According to RPBE on rescaled r²SCAN geometries, interstitial Cl in V2AlC (space group P63/mmc) (under 1 bar of Cl2, if no compound forms) (remark: not checked against measurements) has a log10 of the solubility in Cl atoms per host atom (100 °C) of -52.3, a log10 of the solubility in Cl atoms per host atom (400 °C) of -31.4 and a log10 of the solubility in Cl atoms per host atom (800 °C) of -21.7. At the DFT (r2SCAN) level, Cl_i in IrSi (space group Pnma) (p(HCl) = p(H2) = 1 bar, assuming no compound formation) (remark: not checked against measurements; the small cell strains the interstitial, raising its energy) shows a log10 of the solubility in Cl atoms per host atom (100 °C) of -83.4, a log10 of the solubility in Cl atoms per host atom (400 °C) of -48.7 and a log10 of the solubility in Cl atoms per host atom (800 °C) of -32.4. At the RPBE on rescaled r²SCAN geometries level, Cl_i in MoP (space group P-6m2) (in equilibrium with Cl2 at 1 bar, compound phases excluded) (remark: not checked against measurements) shows a log10 of the solubility in Cl atoms per host atom (100 °C) of -95.4, a log10 of the solubility in Cl atoms per host atom (400 °C) of -55.3 and a log10 of the solubility in Cl atoms per host atom (800 °C) of -36.6. At the RPBE on rescaled r²SCAN geometries level, Cl trapped at a vacancy in Hf (space group P63/mmc) (vacancies in thermal equilibrium, Cl2 partial pressure of 1 bar, neglecting compound formation) (remark: not checked against measurements) shows a log10 of the solubility in Cl atoms per host atom (100 °C) of -18.3, a log10 of the solubility in Cl atoms per host atom (400 °C) of -11.8 and a log10 of the solubility in Cl atoms per host atom (800 °C) of -8.7.